{"compound": "H-terminated Si(001)-(2×1) except at the reaction site", "system": "reaction Ge2H6(g) → Ge2H5* + H* (dissociative adsorption) at the two atoms of one dimer (bare Si and bare Si), 2.36 nm² slab cell", "method": "r2SCAN+rVV10", "d(Ge–Si) at the TS (bond formed) [Å]": 3.03, "d(H–Si) at the TS (bond formed) [Å]": 1.59, "transition-state interatomic distance of the Ge–H bond broken in the reaction [Å]": 1.83, "lower bound on the imaginary vibrational wavenumber of the transition state [1/cm]": 137}
{"compound": "MoCl5 adsorbed on diamond(100)-(2×1) with one H on each dimer atom", "system": "non-dissociative adsorption, θ = 0.99 nm⁻²", "method": "r2SCAN+rVV10", "remark": "the gap nearly closes, so it's sensitive to the cell and method", "ΔEc,nl on adsorption (nonlocal dispersion term) [eV]": -0.41, "ΔZPE of adsorption [eV]": 0.01, "highest harmonic ν̃ of the adsorbate [1/cm]": 455}
{"compound": "In-Ga-Zn oxide (amorphous, 2:1:1 metal atomic ratio)", "system": "O atom (bonded to 1 In and 2 Ga at 1.86 to 2.19 Å) (the higher in coupling of 2 such), quenched structure 6, no defects", "method": "r2SCAN with semicore states", "remark": "such values missed their lab check; a learned potential made the glass", "¹⁷O NMR quadrupolar coupling parameter C_Q [MHz]": 5.70}
{"compound": "face-centred cubic Rh(001) / N / face-centred cubic Rh(001) stack with N at 6.9 × 10¹⁴ cm⁻²", "system": "sequence from the lowest layer up, close-packed atomic rows parallel to each other", "method": "r2SCAN meta-GGA", "remark": "an idealized interface", "mean Bader partial charge of N in the interlayer [e]": -0.80, "shortest nitrogen-rhodium distance [Å]": 1.88}
{"compound": "an isolated pair of neutral He and Nb atoms", "system": "lowest electronic state found, classical scattering by the repulsive part of the potential, by centre-of-mass energy", "method": "scalar-relativistic r2SCAN", "remark": "not checked against measurements", "transport cross-section σtr at E = 100 eV [Å²]": 1.64, "transport cross-section σtr at E = 300 eV [Å²]": 0.816, "transport cross-section σtr at E = 1000 eV [Å²]": 0.320, "transport cross-section σtr at E = 3000 eV [Å²]": 0.110}
{"compound": "an N vacancy near the interface of Al2O3 on Al0.25Ga0.75N(0001)", "system": "1.5 Å into the Al0.25Ga0.75N from interface 1, the Ga face, (0001), of Al0.25Ga0.75N against Al2O3, at a site bonded to 1 Al + 3 Ga", "method": "HSE06 hybrid DFT", "remark": "one site in one model; a metastable level; this method missed its lab check; includes rebonding", "vertical charge transition level above the Al0.25Ga0.75N VBM (charge 0 → -1) [eV]": 4.26, "structural relaxation energy after vertical charging, q = 0 to q = -1 [eV]": 0.93, "vertical charge transition level above the Al0.25Ga0.75N VBM (charge -1 → 0) [eV]": 2.36, "structural relaxation energy after vertical charging, q = -1 to q = 0 [eV]": 0.97, "ΔQ (0/-1) [amu^½ Å]": 3.3}
{"compound": "4H-SiC", "system": "Si vacancy defect adjacent to an O-on-C substitution, hexagonal C site plus cubic (k) Si site, M(q = 0) = 2 μ_B, M(q = -1) = 1 μ_B", "method": "r2SCAN meta-GGA", "remark": "this method missed its lab check", "acceptor level (0/-) above Ev [eV]": 1.62, "acceptor level (0/-) below Ec [eV]": 0.99}
{"compound": "Al substituting for Ru at the metastable form of the coincidence interface of RuAl(110) with O-terminated α-quartz SiO2(0001)", "system": "single antisite per 1.26 nm², domain-matched 10:6 in surface cells, rotated 0°, residual strain of 1.1% and -1% in the SiO2", "method": "r2SCAN meta-GGA", "remark": "not checked against measurements; an idealized interface, with no sites tried inside the SiO2; the partner has distorted; the clean interface may be only metastable; may not be fully relaxed; the host has moments that may be an artifact; the interface was relaxed in a higher electronic state", "solute segregation energy to the energetically preferred site from a substitutional site in bulk RuAl (negative if bound) [eV]": -3.08}
{"compound": "Ca/Ti co-doped rocksalt GaN with 8.33% Ca and 8.33% Ti on the cation sites", "system": "fully relaxed, single Ga40Ca4Ti4N48 SQS", "method": "r2SCAN meta-GGA", "remark": "not checked against measurements", "unit-cell edge length a [Å]": 4.289}
{"compound": "CaPt2", "space_group": "P63/mmc, hexagonal", "system": "crystal structure from r2SCAN", "method": "r2SCAN + SOC + Boltzmann transport with a constant relaxation time", "remark": "the same calculation in r2SCAN missed its lab check on Hall coefficients for a constant mean free path; a component's sign depends on the scattering that is assumed", "295 K ordinary Hall coeff. (low field, B along a, − for electrons, + for holes) [×10⁻¹⁰ m³/C]": -6.59, "ordinary part of the weak-field Hall coefficient at 295 K for H//c (RH < 0 if electron-like) [×10⁻¹⁰ m³/C]": 6.32, "direction-averaged ordinary low-field Hall coefficient RH at 295 K (negative for electrons) [×10⁻¹⁰ m³/C]": -2.29}
{"compound": "methyl-terminated amorphous SiO2 with residual OH (2.8 Si-CH3 and 1.4 OH per nm²), a model of SiOCH", "system": "reaction O-H* + CoCp(CO)2 → O-Co(CO)2* + CpH (CoCp(CO)2 = dicarbonyl(cyclopentadienyl)cobalt) at a full inhibitor layer of bis(dimethylamino)dimethylsilane (bound by SiMe2(NMe2)2 + H* → SiC4H12N* + C2H7N; 0.7 per nm²), lateral cell area: 1.45 nm²", "method": "HSE06-D3(BJ)//r2SCAN+rVV10", "remark": "not checked against measurements; one patch of a glass that a learned potential made; the slab may have a lower form", "TS energy relative to separated reactants [eV]": 1.53, "activation energy Ea referenced to the adsorbed state [eV]": 2.15, "TS energy on the inhibited surface relative to that on the uninhibited surface, each at its best site [eV]": 0.48, "reaction energy with the products still adsorbed, referenced to the separated reactants [eV]": 1.06, "E(separated products) − E(separated reactants) [eV]": 1.95}
{"compound": "the second intermediate in the aqueous cleavage of the Ge-H bond of GeH(GeH3)2-H (a cluster model of germanium) by water (helped by ethylenediamine)", "system": "3 further explicit waters, etchant at 1 mol/L, associative path; at this point: with the bond broken and a new group on the center", "method": "ωB97M-V/SMD//B3LYP-D4", "IAO partial charge of the central Ge [e]": 0.56, "IAO atomic charge on the departing H atom [e]": -0.57, "Wiberg bond index (WBI) for the new Ge-O bond": 0.74}